Simulation summary

We ran rev-vdW-DF2 on r2SCAN+rVV10 geometries on one Ca atom on free-standing pristine monolayer InSe (remark: the same calculation in r2SCAN+rVV10 missed its lab check) and found that its adsorption energy at the most stable site, relative to the isolated atom (positive = bound) is 2.90 eV. When interstitial B paired with interstitial N in Al in Fm-3m, cubic (supercell of 108 sites, pair distance 3.27 Å, 1 shared host neighbour, B with 6 and N with 4 neighbouring Al) is calculated with r2SCAN (remark: not checked against measurements), the Eb (positive if bound) is 0.278 eV. When single Bi atom on freestanding pristine monolayer NbS2 in the 1H phase is calculated with r2SCAN+rVV10 on rev-vdW-DF2 geometries (remark: this method missed its lab check; noisy, as this method makes the sheet falsely magnetic), the adsorption energy at the most stable site, relative to the isolated atom (positive = bound) is 2.09 eV and the energy of the transition state for crossing the sheet, with the free atom as zero is 3.47 eV. When Co adatom on a free-standing 1H-MoTe2 monolayer containing a single top-layer Te vacancy is calculated with HSE06+rVV10 on r2SCAN+rVV10 geometries (remark: the same calculation in r2SCAN+rVV10 missed its lab check), the adsorption energy at the most stable site, relative to the isolated atom (positive = bound) is 3.55 eV, the energy of the transition state for crossing the sheet, with the free atom as zero is -1.47 eV, the energy at the global minimum site vs. adatom on the pristine sheet is -2.32 eV and the ETS for penetration vs. adatom on the pristine sheet is -0.24 eV.